{"compound": "Ga2PdTe4(101)", "space_group": "I4/m, no. 87", "method": "r2SCAN", "surface formation energy [J/m2]": 0.3}
{"compound": "Y5Ni2Bi", "space_group": "I4/mcm", "method": "r2SCAN, from the Fermi surface", "⟨ω_p⟩ [eV]": 1.83}
{"compound": "BaMoO3", "space_group": "P4/mmm", "method": "r2SCAN+U", "atomic volume [A^3/atom]": 14}
{"compound": "AgScV2Te4", "space_group": "P2/m", "method": "Boltzmann equation in r2SCAN", "remark": "without scattering by spins", "lattice thermal conductivity anisotropy ratio κ_max/κ_min at 300 K (BTE, r2SCAN)": 1.48, "κ_lat along the lowest-conductivity axis (T = 300 K, BTE, r²SCAN) [W/(m K)]": 0.76, "isotropic average of the lattice thermal conductivity tensor at 300 K (Boltzmann transport, r2SCAN meta-GGA) [W/(m K)]": 0.94}
{"compound": "Bi6FeMn5", "space_group": "R-3, no. 148", "method": "PBEsol", "ρ_ph(300 K) along the most conductive axis [micro-ohm cm]": 19.13, "average phonon-limited current spin polarization [%]": 87, "magnitude of the average transport spin polarization (electron–phonon scattering only) [%]": 87, "largest phonon-limited transport spin polarisation along any direction [%]": 90}
{"compound": "CdErRbCl6", "space_group": "P312, no. 149", "method": "r2SCAN+rVV10", "compression modulus [GPa]": 10}
{"compound": "ZnRu2B2", "space_group": "Cmmm, no. 65", "method": "r2SCAN", "net magnetic moment μ [μB/atom]": 0.0}
{"compound": "Si2O3Se", "space_group": "Ima2, no. 46", "method": "an optimally tuned hybrid with spin-orbit coupling", "calculated band-gap energy [eV]": 7.3}
{"compound": "Co2KS2", "space_group": "I4/mmm, no. 139", "system": "double counting: fixed, bands: r2scan, kelvin: 600, wavelength: 5000", "method": "r2SCAN+DMFT at 600 K with no U on the anions and a fixed double counting", "E_g from paramagnetic DMFT optics [eV]": 0.0, "reflectivity at 5000 nm (DMFT) [%]": 83, "DMFT absorption coefficient at 5000 nm [per μm]": 21.6, "DMFT optical spectral weight below 0.5 eV relative to band theory [%]": 87, "flat-surface solar absorptivity calculated by DMFT [%]": 61, "light transmittance τ_v (metal film, thickness 10 nm, DMFT) [%]": 78}
{"compound": "Zn3BaGeN4(111)", "space_group": "Cm, no. 8", "method": "r2SCAN", "surface formation energy [J/m2]": 1.0}
{"compound": "TlPbZrTaO6", "space_group": "R3m", "system": "(11-23) surface", "method": "r2SCAN", "surface formation energy [J/m2]": 1.0}
{"compound": "SnPrNaSe3", "space_group": "C2, no. 5", "method": "at 0 K, r2SCAN+rVV10", "largest component of the clamped Pockels tensor [pm/V]": 19.53, "maximum clamped electro-optic figure of merit n³r [pm/V]": 516.9, "best-direction ratio of clamped n³r to the dielectric constant along the field [pm/V]": 13.87}
{"compound": "trigonal BaSi2", "space_group": "P-3m1, no. 164", "method": "r2SCAN", "clean-limit London penetration depth (r2SCAN, with any spin-orbit correction) [nm]": 66, "r2SCAN superconducting coherence length in the clean limit, including any spin-orbit correction [nm]": 5726, "r2SCAN λ⟨ω²⟩ with spin-orbit correction where applied [meV²]": 254, "logarithmic average phonon frequency ω_log in r2SCAN, including any spin-orbit correction [meV]": 21.2}
{"compound": "zinc-blende AlAs", "system": "temperature: 300", "method": "Boltzmann equation in the hybrid HSE06", "HSE06 lattice thermal conductivity κ_lat at 300 K, averaged over x, y and z [W/(m K)]": 97.9, "phonon thermal conductivity κ_ph in the direction where it is lowest, from the Boltzmann equation with HSE06 at 300 K [W/(m K)]": 97.91, "κ_L anisotropy (max/min) at 300 K from the HSE06 phonon BTE": 1.00, "HSE06-BTE average phonon linewidth normalized by frequency at 300 K [%]": 0.25, "relative coherence contribution to the lattice thermal conductivity at 300 K (BTE, HSE06) [%]": 0.32, "experiment": "thermal conductivity 0.91 W/(cm K) (zincblende, 300 K)"}
{"compound": "SbBO3", "space_group": "R-3c, no. 167", "method": "r2SCAN", "atomic volume [A^3/atom]": 12}
{"compound": "HgSr2As2", "space_group": "Cmc21, no. 36", "method": "HSE06", "calculated min. direct gap [eV]": 0.70}
{"compound": "DyCsS2", "space_group": "R-3m, no. 166", "method": "r2SCAN+rVV10", "lattice thermal conductivity along the a axis at 300 K from the Boltzmann transport equation with r2SCAN [W/(m K)]": 4.59, "lattice thermal cond. κ_latt ∥ b (T = 300 K, r2SCAN, Boltzmann eq.) [W/(m K)]": 4.59, "c-axis phonon thermal conductivity κ_ph at T = 300 K (Boltzmann transport equation, r²SCAN meta-GGA) [W/(m K)]": 2.95, "Λ_50 at 300 K (phonon BTE, r2SCAN) [nm]": 27.7, "isotropic average of the lattice thermal conductivity tensor at 300 K without isotopic disorder (phonon Boltzmann equation, r2SCAN meta-GGA) [W/(m K)]": 4.06, "four-phonon (4ph) share of scattering among the phonons responsible for heat transport at 300 K from the Peierls–Boltzmann equation in r2SCAN [%]": 13.0}
{"compound": "GaHg2CuSe4", "space_group": "I-42m, no. 121", "system": "temperature: 300", "method": "Boltzmann equation in the hybrid HSE06", "average κ_L at 300 K (HSE06, BTE) [W/(m K)]": 1.37, "phonon thermal conductivity κ_ph in the direction where it is lowest, from the Boltzmann equation with HSE06 at 300 K [W/(m K)]": 1.03, "κ_L anisotropy (max/min) at 300 K from the HSE06 phonon BTE": 1.49, "HSE06-BTE average phonon linewidth normalized by frequency at 300 K [%]": 5.20, "relative coherence contribution to the lattice thermal conductivity at 300 K (BTE, HSE06) [%]": 8.00}
{"compound": "21R-Mn5Ca2Ba7O20", "method": "r2SCAN", "atomic volume [A^3/atom]": 15}
{"compound": "ScAlTeO6", "space_group": "P312", "method": "r2SCAN", "formation enthalpy [eV atom⁻¹]": -2.5}
{"compound": "Al2NiLa", "space_group": "Cmmm, no. 65", "method": "PBEsol", "net magnetic moment μ [μB/atom]": 0.0}
{"compound": "LiTaSe2", "space_group": "R3m", "system": "temperature: 300, mass of: Li, mass: 1.0", "method": "Boltzmann equation in r2SCAN+rVV10, with Li's mass set to 1", "relative coherence contribution to the lattice thermal conductivity at 300 K (BTE, r2SCAN, one element's mass changed) [%]": 0.35, "4-phonon to total scattering rate ratio τ_4ph⁻¹/τ_tot⁻¹ for heat-carrying modes with one element's mass rescaled (phonon BTE, r2SCAN, 300 K) [%]": 5.7, "Λ_50 at 300 K (phonon BTE, r2SCAN, mass of one element changed) [nm]": 69.6, "lattice thermal conductivity along the a axis at 300 K from the Boltzmann transport equation in r2SCAN with the atomic mass of one element changed [W/(m K)]": 17.46, "κ_l,b (300 K, BTE, r2SCAN, mass substitution on one element) [W/(m K)]": 17.46, "κ_ph ∥ c (300 K, phonon BTE, DFT-r2SCAN, modified mass for one element) [W/(m K)]": 4.64}
{"compound": "Be4CuPd", "space_group": "F-43m, no. 216", "method": "r2SCAN", "density [g/cm^3]": 6.08, "energy above the convex hull of competing phases [meV/atom]": -6, "cohesive energy (E_coh) [eV atom⁻¹]": 4.17, "N(E_F) [per eV per atom]": 0.23}
{"compound": "Nb3Mo2ReAl2", "space_group": "C2", "method": "r2SCAN", "calculated band-gap energy [eV]": 0.0}